Simulation summary

At the DFT (PBEsol) level, the band of the scissor of NH2 bonded to Hf and Si (one mode per cell) at the reacting site before the step N-Hf(NH2)(NMe2)2* + NH3 → N-Hf(NH2)2(NMe2)* + HNMe2 (earlier: Hf(NMe2)4 binds at N-H and loses NMe2 as HNMe2, then NH3 replaces the grafted group's NMe2 with NH2, releasing HNMe2) on (0001) face of beta-Si3N4 carrying 6.0 NH2 sites and 6.0 NH sites per nm² (1.5 nm² supercell) (remark: not checked against measurements; rough, from few k-points) shows a per-cell infrared absorption intensity summed over x and y in the surface plane of 70 km/mol. At the DFT (PBEsol) level, the band of the antisymmetric Hf-N stretch of N bonded to two C and Hf (mixed with the rock of CH3 bonded to N; symmetric N-C stretch of CH3 bonded to N; one mode per cell) at the reacting site after the step Ge-O-H* + Hf(NMe2)4 → Ge-O-Hf(NMe2)3* + HNMe2 (earlier: GeCl4 binds at O-H and loses Cl as HCl, then H2O replaces the grafted group's Cl with OH, releasing HCl (three times)) on (101) surface of α-cristobalite SiO2 with 4.9 Q³ silanols/nm² (1.6 nm² supercell) (remark: not checked against measurements; the product may have lower forms; rough, from few k-points) shows a per-cell infrared absorption intensity summed over x and y in the surface plane of 47 km/mol. At the DFT (PBEsol) level, the band of the rock of CH3 bonded to Si (mixed with the antisymmetric Si-C stretch of CH3 bonded to Si; the 2nd highest in wavenumber of 3 such; 2 modes per cell) at the reacting site after the step SiMe3(NMe2) → SiMe3* + NMe2* on p(2×2) buckled-dimer reconstruction of clean Ge(100) (1.3 nm² supercell) (remark: not checked against measurements; the product may have lower forms) shows an infrared band strength per cell for out-of-plane polarisation of 1.1 km/mol. At the DFT (PBEsol) level, the band of the in-plane vibration of H bonded to three Ru (the lower in wavenumber of 2 such; one mode per cell) at the reacting site after the step RuCp2 → C10H9Ru* + H* (RuCp2 dissociates at a C-H bond of a ring) on O/Ru(0001) at θ = 1/4 ML, hcp hollow sites, (2×2) (1.0 nm² supercell) (remark: not checked against measurements; the product may have lower forms) shows an infrared band strength per cell for out-of-plane polarisation of 0.1 km/mol. At the r2SCAN+rVV10 level, the band of the bend of OH bonded to two Hf (mixed with the rock of CH3 bonded to Si; the lower in wavenumber of 2 such; one mode per cell) at the reacting site after the step N-H* + SiMe3(NMe2) → N-SiMe3* + HNMe2 on aminated monoclinic HfO2(001), with 3.8 bridging NH2 and 3.8 bridging OH per nm² (1.1 nm² cell) (remark: not checked against measurements; the product may have lower forms) shows an infrared band strength per cell for out-of-plane polarisation of 0.3 km/mol. At the r2SCAN+rVV10 level, the band of the rock of CH3 bonded to N (mixed with the antisymmetric deformation of CH3 bonded to N; the highest in wavenumber of 3 such; one mode per cell) at the reacting site after the step SiMe3(NMe2) → SiMe3* + NMe2* on p(2×2) buckled-dimer reconstruction of clean Si(100) (1.2 nm² supercell) (remark: not checked against measurements; the product may have lower forms) shows an infrared band strength per cell for out-of-plane polarisation of 8.0 km/mol. According to rev-vdW-DF2, the band of the bend of IrH bonded to 9 Ir and Si (mixed with the Si-Cl stretch of Cl bonded to Ir and Si; the lower in wavenumber of 2 such; one mode per cell) at the reacting site before the step SiH2Cl* → SiH2* + Cl* (earlier: SiH2Cl2 dissociates at its bond to Cl) on clean Ir(111) surface (1.0 nm² supercell) (remark: not checked against measurements; one H had left the Si atom beforehand, which the equation doesn't show) has an infrared band strength per cell for out-of-plane polarisation of 0.1 km/mol. According to r2SCAN+rVV10, the band of the Mo-F stretch of F bonded to Mo (one mode per cell) at the reacting site after the step MoF6 → MoF5* + F* on clean Co(0001) surface (0.8 nm² supercell) (remark: not checked against measurements; the product may have lower forms) has an infrared band strength per cell for out-of-plane polarisation of 84 km/mol. At the DFT (PBEsol) level, the band of the rock of CH3 bonded to Si (mixed with the antisymmetric Si-C stretch of CH3 bonded to Si; the 3rd highest in wavenumber of 3 such; 2 modes per cell) at the reacting site after the step SiMe3(NMe2) → SiMe3* + NMe2* on clean Ag(111) surface (1.2 nm² supercell) (remark: not checked against measurements; the product may have lower forms) shows an infrared band strength per cell for out-of-plane polarisation of 0.1 km/mol. According to DFT (PBEsol), the band of the Ga-O stretch of OH bonded to Ga (the higher in wavenumber of 2 such; one mode per cell) at the reacting site before the step O-H* + SiMe3(NMe2) → O-SiMe3* + HNMe2 on amorphous InGaZnO4 with a surface OH density of 6.9 nm⁻² (1.2 nm² supercell) (remark: not checked against measurements; one small patch, and a learned potential made the glass) has an infrared band strength per cell for out-of-plane polarisation of 21 km/mol. At the r2SCAN+rVV10 level, the band of the antisymmetric Al-O stretch of OH bonded to two Al (one mode per cell) at the reacting site after the step O-H* + O-HfCl3* → (O)2HfCl2* + HCl (earlier: HfCl4 binds at O-H and loses Cl as HCl) on hydroxyl-terminated α-Al2O3(0001) (15.3 μ-OH/nm²) (1.4 nm² supercell) (remark: not checked against measurements; the product may have lower forms; less sure, as it couples to atoms that were held) shows an infrared band strength per cell for out-of-plane polarisation of 4.5 km/mol. At the rev-vdW-DF2 level, the band of the O-H stretch of weakly hydrogen-bonded OH bonded to Al (3 modes per cell) at the reacting site before the step O-H* + SiMe3(NMe2) → O-SiMe3* + HNMe2 on AlN(10-10), with one OH on each top Al and one H on each top N (0.9 nm² cell) (remark: not checked against measurements) shows an infrared band strength per cell for out-of-plane polarisation of 38 km/mol.